Computed values

1. extra Ga atom in amorphous SiO$_{2}$ with one OH group per six Si, q = 0, ensemble mean over amorphous models, lowest-energy site in each: DFT-r2SCAN (remark: this method missed its lab check; the glass is a bond-switching model) nearest-neighbor distance of Ga 1.58 angstrom
2. cubic GaAs (space group #216), Ga on As's site at the As core of the Lomer edge dislocation, Burgers vector 1/2⟨110⟩, line along ⟨110⟩, glide plane (001), core structure: 5/7 ring, one defect per 16.0 Å of line: DFT-r2SCAN (remark: the crystal between the cell's cores is strongly sheared) distance between Ga and its closest neighboring atom at the core, charge -2 2.42 angstrom, net atomic charge of Ga at the dislocation core from Löwdin population analysis, charge state -2 -0.28 e, distance of the lowest-energy site from the dislocation core centre, charge state -2 4.8 angstrom, excess Voronoi cell volume in the defect-free core at its preferred segregation site (charge state -2) 9.0 %